a Ge dangling bond (backed by two Si and one Ge) near the interface of SiO2 on relaxed Si0.25Ge0.75(001), 1.4 Å into the Si0.25Ge0.75 from interface 1, total charge +1, reaction: Ge-H → bare Ge + H in a nearby bond by HISS (remark: one path at one site in one model; the same calculation in HSE06 missed its lab check) => ETS (ref. neutral passivated site + h⁺ at the Si0.25Ge0.75 VBM) 2.33 eV, EFS relative to neutral passivated site + hole at Si0.25Ge0.75 VBM 1.62 eV